We ran r2SCAN+rVV10 on 11.2 HF nm⁻² on initially bare 4H-SiC(11-20) (1.07 nm² surface cell) (remark: a rebuilt layer, which a real surface needn't reach; from a provisional projection) and found that its mean Si–C back-bond ICOHP on the unmodified surface (bonds that stay intact, surface Si later lifted and bonded to 2 added F) is -9.25 eV and its mean post-modification ICOHP of the unbroken back bonds to carbon for a lifted surface silicon atom bonded to 2 of the added fluorine atoms is -7.59 eV.

When the cleavage of the Si–H bond in SiH2(SiH3)-H (Si cluster model) by aqueous NH2O⁻ (explicit solvation by 3 further H2O, 1 mol dm⁻³ etchant, by an associative mechanism) is calculated with PBE0-D3(BJ)/SMD//B3LYP-D4 (remark: this method missed its lab check), the free energy of the pre-reaction complex with respect to the isolated reactants at 25 °C is 23.9 kJ/mol, the free energy of the Si–O bond-forming transition state TS1 relative to the isolated reactants at 25 °C is 32.5 kJ/mol, the free energy of the adduct intermediate relative to the isolated reactants at 25 °C is 10.5 kJ/mol, the G_rel of the second TS (Si–H bond rupture with H transfer, 25 °C, zero at the isolated reactants) is 65.4 kJ/mol and the G_rel of the product complex (25 °C, reference: infinitely separated reactants) is -42.8 kJ/mol.

When gaseous HfCl4(NHMe2) (name: tetrachloro(dimethylamine)hafnium) is calculated with G0W0@ωB97X-D3(BJ)//ωB97X-D3(BJ) (remark: not checked against measurements), the ionization energy of occupied level 1, counted from the highest, degenerate levels grouped is 11.1 eV, the ionization energy of occupied level 2, counted from the highest, degenerate levels grouped is 11.3 eV, the ionization energy of occupied level 3, counted from the highest, degenerate levels grouped is 11.7 eV, the ionization energy of occupied level 4, counted from the highest, degenerate levels grouped is 12.2 eV, the ionization energy of occupied level 5, counted from the highest, degenerate levels grouped is 12.2 eV and the ionization energy of occupied level 6, counted from the highest, degenerate levels grouped is 12.4 eV.

When the reactant complex of the gas-phase protolysis BBr3 + CH3C(O)OH → BBr2OC(CH3)(O) + HBr (singlet) is calculated with ωB97X-D3(BJ), the entropy change from the isolated reactants at 298 K and 1 bar is -169.5 J/(mol K) and the Hirshfeld fragment charge (first reactant) is -0.37 e.

We ran r2SCAN+rVV10 + harmonic transition-state theory on rescaled rev-vdW-DF2 geometries and vibrations on outdiffusion of atomic fluorine at the cobalt/silicon-terminated CoSi2(110) surface (most weakly bound atom of a 4.9 atoms/nm² F adlayer (4 per cell), the rest remaining adsorbed, from its most stable site at a depth of 2.15–4.3 Å to its most stable subsurface site within 2.15 Å of the surface) (remark: not checked against measurements; metastable, as a structure with another adatom moved lies lower) and found that its log₁₀(k/s⁻¹) at 200 °C is 3.1, its log₁₀(k/s⁻¹) at 300 °C is 4.8 and its log₁₀(k/s⁻¹) at 400 °C is 6.0.

We ran ωB97M(2) with measured sublimation enthalpies on the reaction Cu(acac)2(g) + 3 O3(g) → Cu(s) + 2 CH3C(O)CHO(g) + 2 CH2CO(g) + 3 O2(g) + H2O(g) (acac: acetylacetonate) (remark: the same calculation in ωB97M-V missed its lab check) and found that its reaction enthalpy ΔH at T = 298 K is -7.53 eV.

When Ni(tmeda)Cl2* + AlI3* -> Ni(tmeda)Cl* + AlClI3* on the Al-terminated (10-11) surface of Ni2Al3 (tmeda: tetramethylethylenediamine) is calculated with rev-vdW-DF2 (remark: further bonds break past the saddle), the Ni–Cl distance in the transition state, breaking bond is 3.10 Å, the Cl–Al distance in the transition state, forming bond is 2.83 Å, the magnitude of the TS imaginary frequency with the slab atoms held fixed is 69 cm-1, the net QTAIM charge on the adsorbate in the transition state is -4.00 e and the zero-point energy contribution to the forward activation barrier is -0.01 eV.

We ran ωB97M-V/SMD//B3LYP-D4 on the aqueous cleavage of the Y-O bond of Y(OH)2(H2O)-OY(OH)2(H2O) (a cluster model of Y2O3) by H3PO4 (3 further explicit waters, etchant at 1 mol/L, a path on which the metal first binds the new group) (remark: this method missed its lab check; the metal has fewer neighbors than in many solids, so may react far more easily than its film; the metal may hold too few waters; ωB97M-V's barriers on metals are below measured ones; forms with a further bridge, which can be much lower, were left out) and found that its gas-phase electronic energy term in the Gibbs free energy barrier ΔG‡ at 25 °C is 90.4 kJ/mol, its solvation contribution to the Gibbs free energy of activation (implicit solvent, 25 °C) is -58.5 kJ/mol, its zero-point energy contribution to the Gibbs free energy of activation at 25 °C is 10.3 kJ/mol, its thermal enthalpy term ΔH‡_therm of the Gibbs energy of activation at 25 °C is -3.0 kJ/mol and its entropy term (-TΔS) of the free energy barrier at 25 °C is 7.6 kJ/mol.

When the removal of one surface atom as H2O(g) on hydroxylated α-Al2O3(1-102), with 4.1 terminal OH and 4.1 bridging OH per nm², after adsorbing 1.6 HF per nm² (1.22 nm² surface cell) is calculated with RPBE//r2SCAN+rVV10 (remark: not checked against measurements; an upper bound; the starting surface has a lower form), the lowest removal energy found among the sites, with any ligands supplied by the surface is 1.21 eV.

We ran r2SCAN+rVV10 on a shorted capacitor of polar (Pca21) HfO2 (001) between Ti-ended TiN(111) electrodes (10 cation planes thick, rock-salt TiN strained to fit the film, abrupt single-domain model, polarization counted from cubic fluorite) (remark: this method missed its lab check; includes any change in the interface's bonding) and found that its change in the interfacial barrier E_C − E_F on ferroelectric switching (P away from minus toward the electrode) is -0.07 eV and its effective screening length of the metal–ferroelectric interface is -0.006 Å.

When a C_O center in beta-Ga2O3 (C2/m) (charge -1, spin 1/2, on the O site with 3 Ga at a mean 1.87 Å, about Cs symmetry, nucleus: Ga with 4 O at 1.84 to 1.85 Å, 3.36 Å from the atom with the most spin, mean of 2 alike) is calculated with r2SCAN on HSE06 geometries, the spin-up minus spin-down electron count in the atom's Voronoi cell is 0.000 electrons.

We ran RPBE on r2SCAN geometries on an additional tin atom in the amorphous W36Si14N50 matrix (starting positions at the largest voids, after relaxation, mean over sites) (remark: the same calculation in r2SCAN missed its lab check; a learned potential made the glass; an estimate, as the glass settled further at some sites; other atoms move most in some hops; some hops don't start from their lowest state; single hops understate the barrier to diffusion) and found that its E_sol at the saddle point of the easiest hop, referenced to bulk Sn is 3.47 eV.